We ran PBEsol ΔSCF on r2SCAN+rVV10 geometries on an O atom (in CHO2; bonded to C, and to Ti of the surface; one of 2 alike) of the adsorbed product of the step OH* + HCOOH → O2CH* + H2O on hydroxyl-covered anatase TiO2(001) with a terminal OH density of 4.7 × 10¹⁴ cm⁻² (adsorbed at an areal density of 0.78/nm²) (remark: not checked against measurements; the real surface's full reconstruction is left out; the product may have lower forms) and found that its core-level O 1s binding-energy shift (relative to O bonded to C in gaseous HCOOH) is -0.92 eV.
We ran B3LYP-D4/C-PCM on the intermediate minimum along the reaction coordinate for Y–O scission by HF in the water-solvated Y2O3 model cluster YF2(H2O)-OY(OH)2(H2O) (3 further explicit waters, etchant at 1 mol/L, a path on which the metal first binds the new group; at this point: with the bond whole and a new group other than water on the metal) and found that its Y-O distance (bond to the leaving group) is 2.275 Å.
When a surface Hf atom (bonded to 6 O, and to O of the adsorbate; 1.1 Å below the adsorbate-free surface's top heavy atom) beside intact adsorbed Si(OEt)4 on bare monoclinic HfO2(001) (coverage 0.95 per nm²) is calculated with r2SCAN ΔSCF on r2SCAN+rVV10 geometries (remark: its lab check passed, but had no case like this; the surface is metastable, as it has a lower form; partly dissociated, with a bond stretched by over 18%; at best metastable, as a reacted form is lower; less sure for a transition metal in a compound), the core-level Hf 4f7/2 binding-energy shift (relative to the substrate's own line) is 0.34 eV, the initial-state part of the Hf 4f7/2 shift (relative to the substrate's own line) is 0.29 eV and the final-state (screening) part of the Hf 4f7/2 shift (relative to the substrate's own line) is 0.05 eV.
When aqueous germanium–germanium bond oxidation in the GeH2(GeH3)–GeH3 cluster model of Ge with HO2⁻ as the oxidant (extra explicit H2O: 4, etchant: 1 mol/L, mechanism: one-step oxidation) is calculated with ωB97M-V/SMD//B3LYP-D4 (remark: this method missed its lab check; probably too high, as this functional overestimates saddles with a long O-O bond; ωB97M-V's barriers for Ge and SiGe are far above those from measured etch rates), the Gibbs energy barrier at 25 °C (largest rise from the reactants or any minimum reached first) is 123.4 kJ/mol, the log10 of the Eyring rate per bond in s⁻¹ (25 °C, 1 mol/L of etchant) is -8.8 and the log10 of the second-order Eyring rate constant per bond in L mol⁻¹ s⁻¹ (25 °C, dilute limit) is -8.8.
When the reaction Ga-O + HBr → Ga-Br + H-O of one molecule with one Ga-O bond in amorphous InGaZnO4 (at one 1.87 Å bond picked for a low transition state, with the attacked Ga bonded to 5 O, and the leaving O to 2 Ga and 1 Zn at angles of 115° and 123° to the bond) is calculated with PBE0-D3(BJ) on r2SCAN+rVV10 geometries (remark: a learned potential made the glass), the computed gap of the cell at Γ (before the molecule comes) is 3.34 eV.
When the removal of one surface atom as Zr(g) on initially bare ZrN(100), after adsorbing 2.4 I per nm² (0.84 nm² cell) is calculated with RPBE//r2SCAN+rVV10 (remark: not checked against measurements; an upper bound), the removal energy (at the easiest site found, with any ligands taken from the surface) is 8.37 eV.
We ran LAK on r2SCAN geometries on an O atom (bonded to 3 In and 1 Ga; to 2 In and 1 Ga without the defect; 2.40 Å from the defect) at interstitial H (charge -1; as H on metal; nearest metals Ga at 1.8 Å, In at 2.0 Å, In at 2.1 Å, Ga at 3.0 Å and Ga at 3.6 Å) in amorphous In-Ga oxide (In:Ga = 1:2) (remark: such values missed their lab check; a learned potential made the glass; usually not the lowest form at this charge) and found that its quadrupole coupling C_Q of ¹⁷O is 2.43 MHz.
When a surface O atom (bonded to Zn, and to C of the adsorbate; accepting an H bond from O; 0.7 Å above the adsorbate-free surface's top heavy atom) beside intact adsorbed Mo(CO)6 on hydroxylated wurtzite ZnO(0001) (5.6 bridging OH/nm²) (adsorbed at an areal density of 0.92/nm²) is calculated with r2SCAN+rVV10 (remark: the slab has an unscreened polarization field; a bond of the surface opens), the bond length O-Zn is 2.01 Å, the bond length O-C (to the adsorbate) is 1.28 Å and the hydrogen-bond length from H to its acceptor (accepted from O) is 1.93 Å.
We ran LAK on r2SCAN geometries on a Ga atom (bonded to 4 O; to 5 O without the defect; 3.11 Å from the defect) at interstitial H (charge -1; as a hydroxyl; nearest metals Ga at 2.4 Å, Ga at 2.5 Å, Ga at 2.6 Å, Ga at 3.1 Å and Ga at 3.2 Å) in non-crystalline Ga-Zn oxide of metal composition Ga:Zn = 5:1 (remark: such values missed their lab check; a learned potential made the glass; metals trap two of the electrons; includes a lasting rearrangement of the glass; the sign means little, as η is near 1) and found that its quadrupole coupling C_Q of ⁷¹Ga is 23.0 MHz.
When Mo diffusion via vacancies in Al1 Ir1 [Pm-3m] (substituting for Ir, as a complex with a vacant Ir site) is calculated with optB86b-vdW on r2SCAN geometries (remark: not checked against measurements; may not be converged with the cell's size; a structure wasn't relaxed in its final electronic state), the solute-vacancy binding energy (positive if they attract) is -0.32 eV.
When AlSb:Ge (F-43m, N_Ge = 2.7×10²⁰ cm⁻³, 1.56% of Sb sites) (ordered array of charge-neutral dopants, undoped lattice constants from r2SCAN+rVV10) is calculated with r2SCAN (remark: not checked against measurements), the mean linear lattice strain if the cell were freed is -0.111 %, the linear lattice strain per dopant density is -4.13 Å³ and the computed change in the band gap from the dopants' lattice strain alone is -0.005 eV.
When the Hf_Y–Hf_Y center in cubic Y2O3 [Ia-3] (charge -1, spin 1/2, on the Y site with 6 O at a mean 2.28 Å and the Y site with 6 O at a mean 2.28 Å, about C1 symmetry, nucleus: Hf with 6 O at 2.01 to 2.20 Å, part of the defect, 3.45 Å from the atom with the most spin) is calculated with DD-PBE0 on HSE06 geometries (remark: hardly checked against measurements for such a metal; the isotropic part lacks core polarization), the isotropic ¹⁷⁷Hf hyperfine coupling a is 2.94 MHz and the axial ¹⁷⁷Hf hyperfine coupling b (A∥ = a + 2b) is 0.14 MHz.
We ran harmonic transition-state theory on RPBE//rev-vdW-DF2 on the reaction Rh(acac)(cod)* + O* → Rh(cyclo[CH2CH2CHCHCH2CHCHCH])(acac)* + OH* on Rh(111) precovered with 7.6 O per nm² (1.57 nm² cell, acac: acetylacetonate, cod: 1,5-cyclooctadiene) (remark: the layer rearranges into a higher form than its reference, and a lower one may exist; the layer has a lower arrangement that the search missed; the search may have missed a lower arrangement of the layer; may be too fast, as any rise to the separated fragments isn't counted) and found that its log10 of the forward rate constant in s⁻¹ (200 °C, per site at unit coverages) is -8.8, its log10 of the forward rate constant in s⁻¹ (300 °C, per site at unit coverages) is -5.2 and its log10 of the forward rate constant in s⁻¹ (400 °C, per site at unit coverages) is -2.6.
When the Ir_Ti defect in tetragonal SrTiO3 [I4/mcm] (charge 0, spin 1/2, about C1 symmetry, nucleus: O with 2 Ti at 1.88 to 2.03 Å and 2 Sr at 2.67 to 2.69 Å, 4.44 Å from the atom with the most spin) is calculated with HSE06 (remark: some of the distortion may be the host's own), the principal ¹⁷O hyperfine value (smallest in size) is 0.32 MHz, the principal ¹⁷O hyperfine value (middle in size) is 0.34 MHz, the principal ¹⁷O hyperfine value (largest in size) is -3.25 MHz and the core-polarization part of the isotropic ¹⁷O hyperfine coupling is 0.92 MHz.
When the reactant complex of the gas-phase insertion InF3 + SiHCl → In(SiHClF)F2 (singlet) is calculated with ωB97M-V//ωB97X-D3(BJ) (remark: not checked against measurements), the enthalpy at 298 K relative to the separated reactants is -171.1 kJ/mol.
When gaseous Mo(NCMe) (name: (acetonitrile)molybdenum) is calculated with B2GP-PLYP-D3(BJ)//ωB97X-D3(BJ) (remark: not checked against measurements; a ground state's spin is unsure; the ion may have a lower form), the adiabatic electron affinity is 0.59 eV.